[r²SCAN+rVV10] a free-standing (100) film of 12 cation layers cut from polar orthorhombic (Pca21) Hf0.5Zr0.5O2, polar axis c, Hf and Zr in alternate planes, bare (remark: this method missed its lab check): interlayer relaxation between cation layers 7 and 8 relative to the bulk (numbered from the positive polar surface) = 0.1 %, interlayer relaxation between cation layers 8 and 9 relative to the bulk (numbered from the positive polar surface) = 0.1 %, interlayer relaxation between cation layers 9 and 10 relative to the bulk (numbered from the positive polar surface) = 0.3 %, interlayer relaxation between cation layers 10 and 11 relative to the bulk (numbered from the positive polar surface) = 0.8 %, interlayer relaxation between cation layers 11 and 12 relative to the bulk (numbered from the positive polar surface) = 1.5 %
[DFT-r2SCAN] gallium mononitride (P63mc), N-site Se at a full basal ⟨a⟩ screw dislocation, Burgers vector 1/3⟨11-20⟩, line along ⟨11-20⟩, core structure: shuffle set, in the middle of a six-membered ring, one defect per 12.7 Å of line (remark: this method missed its lab check in Si): Eb to the dislocation (Eb > 0 attractive), EF − E_VBM = 0.16 eV = 1.14 eV, Eb to the dislocation (Eb > 0 attractive), EF − E_VBM = 2.15 eV = 1.14 eV
[transition-state theory on rev-vdW-DF2//r²SCAN+rVV10] a-Al2O3 (7.2 OH/nm²), reaction OH* + nPrCOOH → C4H7O2* + H2O (nPrCOOH = butanoic acid), in-plane cell area 1.11 nm², pressure of the gas 10 Pa (remark: this method missed its lab check on sticking probabilities; one patch of a glass that a learned potential made; other bonds change too; the slab has a lower form; with estimated vibrations): lg(r_net / s⁻¹) per site, competing pathways excluded, T = 150 °C = 4.4, lg(r_net / s⁻¹) per site, competing pathways excluded, T = 250 °C = 4.4, lg(r_net / s⁻¹) per site, competing pathways excluded, T = 350 °C = 4.3, lg(r_net / s⁻¹) per site, competing pathways excluded, T = 450 °C = 3.8
[DFT-PBEsol] Σ11 (441)/(-2-25)[1-10] asymmetric tilt grain boundary in bcc W (remark: not checked against measurements): work of separation = 5.07 J/m2
[harmonic transition-state theory on rev-vdW-DF2] dissociation of adsorbed CH3C(C)CHC(C)CH3 to adsorbed CH3C(C)CH and CH3CC on the Ru(0001) surface with CN preadsorbed at a coverage of 2.0 nm⁻², slab cell with a surface area of 1.02 nm² (remark: this method missed its lab check on clean surfaces' barriers): 200 °C forward rate constant, log10(k/s⁻¹) = -1.4, 300 °C forward rate constant, log10(k/s⁻¹) = 1.2, 400 °C forward rate constant, log10(k/s⁻¹) = 3.1, log10 of the backward rate constant in site⁻¹ s⁻¹ at 300 °C and unit coverages = 3.9
[transition-state theory on r²SCAN+rVV10] amorphous SiO2 with 4.1 OH per nm², reaction [C2H2O2]H* + RuO4 → [C2H2O2]ORuO2(OH)* at a full inhibitor layer of acetic acid (bound by AcOH + OH* → C2H3O2* + H2O; 3.4 per nm²), 1.45 nm² cell, gas at 10 Pa (remark: not checked against measurements; one patch of a glass that a learned potential made; the slab has a lower form; with estimated vibrations): Arrhenius activation energy of the reaction from the adsorbed state at 250 °C = 1.26 eV, log10 of the prefactor of the reaction from the adsorbed state in s⁻¹ at 250 °C = 11.3, common logarithm of the forward reaction rate coefficient (per second, from the adsorbed state) at 250 °C = -0.9, log10 of the rate constant of the reverse reaction in s⁻¹ at 250 °C = -5.8, decadic logarithm of the reaction probability per incident molecule at 250 °C = -11.6
[r²SCAN+rVV10] Si0.5Ge0.5(100)-(2×1) with one Cl per dimer atom, etch step (*Ge)(*GeCl)(*Si)SiCl + H(g) → (*Ge)(*Si)SiHCl + *GeCl• (H• breaking the Si-Ge dimer bond, from the Si side), 1.22 nm² slab cell (remark: this method missed its lab check on barriers; no saddle was found; one random arrangement of the alloy; semilocal DFT tends to lower or remove radicals' barriers): transition-state energy relative to the initial state of the path = 0.00 eV
[r²SCAN+rVV10] freestanding (100)-oriented rutile GeO2 (P42/mnm) film 6 cation layers thick, no adsorbates (remark: not checked against measurements): surface energy per unit area (mean of both faces) = 1.48 J/m2, E − E_bulk(rutile, P42/mnm) = 388.5 meV per cation, abs. face-to-face vacuum-level offset = 0.00 eV
[DFT-PBEsol] L12 Al3Sc (Pm-3m), Au on Al's site (remark: not checked against measurements): V_rel = 0.5 Å³, min. slope of formation energy vs. (001) in-plane biaxial tensile strain across orientational variants of the defect = -28 meV/%, largest (most positive or least negative) strain derivative of the formation energy among defect orientations, (001) biaxial tension = 8 meV/%, dE_f/dε for uniaxial stress ∥ [100] (ε > 0 in tension, min. over orientations) = -12 meV/%, strain derivative of the defect formation energy for uniaxial stress along [100] (tensile strain positive), maximum over defect orientations = 18 meV/%
[DFT-HSE06] P at the S site of monolayer PdS2 in the pentagonal phase (free-standing) (remark: such sites, shapes and spins missed their lab check): μ_spin, net, at charge -1 = 0.0 μB, nearest-neighbour P–S distance in charge state -1 = 2.15 angstrom, Bader charge of the P atom in charge state -1 = 0.31 e
[ωB97M-V//ωB97X-D3(BJ)] the gas-phase dissociation GeCl3(OtBu) → GeCl2(OtBu) + Cl (remark: not checked against measurements): bond strength (BDE, 0 K) = 3.86 eV
[LAK ΔSCF on r²SCAN geometries] amorphous InGaZnO4 quenched at 270 K/ps, O atom (neighbours Ga at 1.87 Å (which has 4 O), Zn at 2.04 Å (3 O), Zn at 2.06 Å (4 O), In at 2.18 Å (6 O); 2.69 Å from the defect) at interstitial H (charge -1; as H on metal; nearest metals Zn at 1.6 Å, Zn at 2.0 Å, In at 2.7 Å, Ga at 2.8 Å and Zn at 3.1 Å) (remark: not checked against measurements; a learned potential made the glass; usually not the lowest form at this charge; includes a lasting rearrangement of the glass; without the cell's charged background, about 0.2 eV higher per unit of positive charge): ΔEB(O 1s) with respect to the pristine-film O average = -0.14 eV
[r²SCAN+rVV10] bare AlN(10-10) surface, neutral Be atom on Al's site, in-plane supercell area 1.23 nm² (remark: this method missed its lab check; a carrier lies partly on the slab's underside; may include the trapping of the dopant's carrier): E_seg(6→surface), negative = favourable = -2.17 eV, segregation energy, 6th atomic layer → 3rd atomic layer (negative = favourable) = -0.60 eV
[LAK + Landauer transport] Si-terminated fluorite CoSi2(111) / one sheet of h-BN / Si-terminated fluorite CoSi2(111) junction, listed from the bottom up, matched at 4:9:4 surface cells, close-packed rows parallel, the two leads twinned, taking the sheet's zigzag rows (remark: the same calculation in r2SCAN missed its lab check on sharp joins of pure metals; an idealized interface): resistance-area product = 38.9 fΩ m², mean electron reflection probability = 97.0 %, Landauer conductance per unit cross-sectional area = 0.02495 ×10¹⁵ S/m²
[rev-vdW-DF2 on r²SCAN+rVV10 geometries] amorphous carbon-doped silicon oxide (SiCOH) with a methyl/Si molar ratio of two thirds (represented by Si27C18O45H54), one NO molecule, in the limiting constriction of one cell, whose centre lies 1.68 Å from the nearest atom of the undistorted network, shortest contact 2.51 Å for N···H (remark: not checked against measurements; the glass is a bond-switching model; the search can miss sites where the gas takes an electron or reacts; one of the path's saddles is unconfirmed, so the barrier may be too low; the top is approximate, as no saddle converged): permeation barrier (highest point on the lowest-barrier path through the glass, relative to the free gas) = 0.00 eV, diffusion barrier (highest point on the lowest-barrier path through the glass, relative to the lowest-energy site) = 0.29 eV
[ωB97M-V//ωB97X-D3(BJ)] gaseous Sb(vinyl)2, name: divinylantimony (remark: not checked against measurements): VIE = 7.21 eV, adiabatic ionisation energy = 7.18 eV, vertical electron affinity (VEA) = 1.16 eV, adiabatic electron affinity = 1.29 eV, VDE of the anion = 1.28 eV
[DD-r²SCAN + one-dimensional multiphonon theory with HSE06 coupling] beta-trisilicon tetranitride (P63/m), Ga_Si, net magnetization 1 μB (q = 0), 0 μB (q = -1) (remark: from an extrapolated curve; near or past the s-wave limit, so it only shows fast capture; such values missed their lab check badly, and real capture can be far faster): direct nonradiative multiphonon hole capture cross section at T = 300 K, initial charge state -1 = 1.1e-13 cm²
[PBE0-D3(BJ)//ωB97X-D3(BJ)] gaseous PPhCl2, name: dichloro(phenyl)phosphine (remark: not checked against measurements): VIE = 9.24 eV, adiabatic ionisation energy = 8.41 eV, vertical electron affinity (VEA) = 0.23 eV, adiabatic electron affinity = 1.16 eV, VDE of the anion = 3.48 eV
[PBEsol + Landauer transport] 6.9 C atoms per nm² between two CsCl-type NiAl(110) crystals, bottom-to-top order, close-packed directions parallel (remark: the same calculation in r2SCAN missed its lab check on sharp joins of pure metals; an idealized interface; a lower structure may exist): resistance-area product = 0.713 fΩ m², mean electron reflection probability = 42.4 %, Landauer conductance per unit cross-sectional area = 0.5944 ×10¹⁵ S/m²
[DFT (LDA)] polar orthorhombic Hf0.5Zr0.5O2 (space group Pca2₁), (111) film, +2% biaxial strain, Hf16Zr16O64 SQS cell, single domain, axis 1 = long axis, axis 3 ∥ P (fluorite reference) (remark: not checked against measurements): d33,f (clamped film, out-of-plane) = -0.76 pm/V
[scalar-relativistic LDA] an isolated pair of neutral Sr and Xe atoms, lowest electronic state found, relative to the separate atoms (remark: not checked against measurements): E_int at R = 0.8 Å = 617.6 eV, E_int at R = 0.9 Å = 396.8 eV, E_int at R = 1 Å = 267.6 eV, E_int at R = 1.1 Å = 186.4 eV, E_int at R = 1.2 Å = 132.1 eV, E_int at R = 1.3 Å = 94.24 eV
[PBEsol on r²SCAN geometries] Ta_W substitutional defect in amorphous W4N, site-averaged (remark: not checked against measurements; a learned potential made the glass; only 2 sites gave a value; sites were chosen for an easy hop of the host's atom): attractive interaction energy with a neighbouring W vacancy (negative if repulsive) = 0.20 eV
[r²SCAN-D4/SMD//B3LYP-D4] the aqueous cleavage of the Si-O bond of Si(CH3)3-OSi(OH)3 (a cluster model of a silylated oxide or low-k film) by NH2O⁻, 3 further explicit waters, etchant at 1 mol/L, associative path (remark: this method missed its lab check): Gibbs free energy barrier at 25 °C (largest rise from the reactants or any preceding minimum) = 97.5 kJ mol⁻¹, log10 of the pseudo-first-order Eyring rate constant per bond in s⁻¹ at 25 °C and 1 mol/L etchant = -4.3
[r²SCAN-D4/SMD//B3LYP-D4 with no outer waters] the aqueous equilibrium [Ca(H2O)9]²⁺ + C3H2O4²⁻ ⇌ [Ca(C3H2O4)(H2O)7] + 2 H2O, ligand, in any protonation state: malonate (remark: the same calculation in ωB97M-V/SMD missed its lab check; the method's mean absolute error on like measurements is 8.8 log units): base-10 logarithm of the binding constant K at 25 °C = 11.2